Within one-shot HSE06 on r2SCAN+rVV10 orbitals and geometries, a freestanding (001)-oriented monoclinic ZrO2 (P21/c) thin film with a thickness of 6 cation layers (under +3% biaxial strain, clean surfaces) (remark: not checked against measurements) is found to have an E_surf (mean of both faces, relative to the equally strained crystal) of 1.4 J m-2, an energy relative to the unstrained bulk monoclinic (P21/c) phase of 511.6 meV per cation and an energy of the equally strained parent crystal relative to the unstrained bulk monoclinic (P21/c) phase of 88.0 meV per cation.
Within HSE06 on r2SCAN geometries, a Ga atom (with a share of the trapped electrons; neighbours O at 1.85, 1.88 and 2.02 Å; nearest metal In at 2.88 Å; 1.4 Å from the defect) at an O vacancy (charge 0; the missing O was bonded to 2 In and 1 Ga; nearest metals Ga at 1.4 Å, In at 1.7 Å, In at 2.3 Å, Ga at 3.3 Å and Zn at 3.8 Å) in InGaZnO4 (amorphous, low density, 4.75 g/cm³) (remark: such values missed their lab check; a learned potential made the glass) is found to have a NQCC C_Q for Ga-71 of 26.2 MHz and an asymmetry parameter η of the electric field gradient tensor of 0.35.
Within HSE06 (partly with r2SCAN force constants) + T-matrix and Boltzmann transport, As on Ga's site in alpha-Ga2O3 in R-3c (charge +2, no free-carrier scattering, 1e20 defects/cm³) (remark: the same calculation in r2SCAN missed its lab check on dopants that give free carriers; the defect's scattering is probably a little low) is found to have a mean defect scattering rate of 1.5 THz phonons of 0.66 ns⁻¹, a mean defect scattering rate of 2 THz phonons of 2.8 ns⁻¹, a mean defect scattering rate of 3 THz phonons of 32 ns⁻¹, a mean defect scattering rate of 4 THz phonons of 63 ns⁻¹, a mean defect scattering rate of 6 THz phonons of 50 ns⁻¹ and a mean defect scattering rate of 8 THz phonons of 87 ns⁻¹.
Within RPBE//rev-vdW-DF2, CH3CHC_ads → CH2CHC_ads + H_ads on aluminum-terminated theta-phase CuAl2(001) is found to have an activation energy (E_a) relative to the adsorbed reactant state of 1.04 eV.